First-principles data

* VCu3SeS3 in R3m: DFT-r2SCAN (remark: signs depend on the cell's orientation) piezoelectric stress coefficient (e15) -0.06 C/m², piezoelectric stress coefficient (e22) -0.10 C/m², piezoelectric stress coefficient (e31) -0.06 C/m², piezoelectric stress coefficient (e33) 0.09 C/m²
* Y6NiSi2S14 in P3: r2SCAN and PBEsol+U (remark: signs depend on the cell's orientation) piezoelectric stress coefficient (e11) 0.00 C/m², piezoelectric stress coefficient (e14) 0.00 C/m², piezoelectric stress coefficient (e15) 0.24 C/m², piezoelectric stress coefficient (e22) 0.05 C/m², piezoelectric stress coefficient (e31) 0.60 C/m², piezoelectric stress coefficient (e33) -2.05 C/m²
* Hg2Mg3Se5 in I-4m2: r2SCAN+rVV10 and r2SCAN (remark: signs depend on the cell's orientation) piezoelectric stress coefficient (e15) -0.32 C/m², piezoelectric stress coefficient (e31) -0.30 C/m²
* CsCrP2S7 in C2: r2SCAN and HSE06 (remark: signs depend on the cell's orientation) piezoelectric stress coefficient (e34) -0.04 C/m², piezoelectric stress coefficient (e36) 0.09 C/m²
* matteuccite (NaHSO4·H2O): DFT-r2SCAN (remark: signs depend on the cell's orientation) piezoelectric stress coefficient (e31) 0.13 C/m², piezoelectric stress coefficient (e32) 0.14 C/m², piezoelectric stress coefficient (e33) 0.19 C/m², piezoelectric stress coefficient (e35) -0.17 C/m²
* barium hexafluoroarsenate in P1: r2SCAN+rVV10 and r2SCAN (remark: signs depend on the cell's orientation) piezoelectric stress coefficient (e21) -0.06 C/m², piezoelectric stress coefficient (e22) 0.13 C/m², piezoelectric stress coefficient (e23) 0.00 C/m², piezoelectric stress coefficient (e24) 0.01 C/m², piezoelectric stress coefficient (e25) -0.02 C/m², piezoelectric stress coefficient (e26) 0.00 C/m²
* CrP2O7 in P21: r2SCAN+U and HSE06 (remark: signs depend on the cell's orientation) piezoelectric stress coefficient (e14) 0.03 C/m², piezoelectric stress coefficient (e16) -0.25 C/m², piezoelectric stress coefficient (e21) 0.10 C/m², piezoelectric stress coefficient (e22) -0.04 C/m², piezoelectric stress coefficient (e23) 0.38 C/m², piezoelectric stress coefficient (e25) 0.08 C/m²
* NaLiB4O7 in Fdd2: DFT-r2SCAN (remark: signs depend on the cell's orientation) piezoelectric stress coefficient (e15) -0.15 C/m², piezoelectric stress coefficient (e24) 0.17 C/m², piezoelectric stress coefficient (e31) -0.13 C/m², piezoelectric stress coefficient (e32) 0.52 C/m², piezoelectric stress coefficient (e33) -0.35 C/m²